First-principles data

We ran DFT (r2SCAN) on a Zn atom (bonded to 4 O; to 5 O without the defect; 2.43 Å from the defect) at an O vacancy (charge 0; the missing O was bonded to 3 In and 1 Zn; nearest metals In at 2.0 Å, Zn at 2.4 Å, In at 2.5 Å, In at 2.5 Å and In at 3.0 Å) in amorphous In-Ga-Zn oxide (In:Ga:Zn = 1:3:6) (remark: not checked against measurements; a learned potential made the glass; it may ionize in a larger cell; with the core hole its sign may differ) and found that its initial-state Zn 1s binding-energy shift (relative to its element's mean in the defect-free film) is 0.51 eV and its initial-state Zn 1s binding-energy shift (relative to the same atom without the defect) is 0.30 eV.

We ran DFT (r2SCAN) on a Zn atom (bonded to 4 O; 3.83 Å from the defect) at an O vacancy with two H 4.3 Å away (charge 0; as two H on metals; the missing O was bonded to 4 In; the metals nearest to the vacant site are In at 2.2 Å, In at 2.7 Å, In at 2.7 Å, In at 2.9 Å and Zn at 3.0 Å) in amorphous In-Zn mixed oxide with a molar In-to-Zn ratio of 1:2 (remark: not checked against measurements; a learned potential made the glass; includes a lasting rearrangement of the glass; with the core hole its sign may differ) and found that its initial-state Zn 1s binding-energy shift (relative to its element's mean in the defect-free film) is -0.03 eV and its initial-state Zn 1s binding-energy shift (relative to the same atom without the defect) is -0.29 eV.

When a Zn atom (bonded to 3 O; to 4 O without the defect; 1.94 Å from the defect) at an O vacancy (charge 0; the missing O was bonded to 5 Zn; nearest metals Zn at 1.9 Å, Zn at 2.0 Å, Zn at 2.1 Å, Zn at 2.4 Å and Zn at 2.6 Å) in amorphous Ga-Zn mixed oxide with a molar Ga-to-Zn ratio of 1:5 is calculated with DFT (r2SCAN) (remark: not checked against measurements; a learned potential made the glass; with the core hole its sign may differ), the initial-state Zn 1s binding-energy shift (relative to its element's mean in the defect-free film) is 0.76 eV and the initial-state Zn 1s binding-energy shift (relative to the same atom without the defect) is 0.58 eV.

We ran DFT (r2SCAN) on a Zn atom (bonded to 4 O; 3.39 Å from the defect) at interstitial H (charge -1; as H on metal; nearest metals Zn at 1.7 Å, Ga at 1.7 Å, Zn at 2.7 Å, Zn at 3.0 Å and Zn at 3.1 Å) in amorphous Ga-Zn mixed oxide with a molar Ga-to-Zn ratio of 1:2 (remark: not checked against measurements; a learned potential made the glass; usually not the lowest form at this charge; without the cell's charged background, about 0.2 eV higher per unit of positive charge; with the core hole its sign may differ) and found that its initial-state Zn 1s binding-energy shift (relative to its element's mean in the defect-free film) is -0.38 eV and its initial-state Zn 1s binding-energy shift (relative to the same atom without the defect) is 0.26 eV.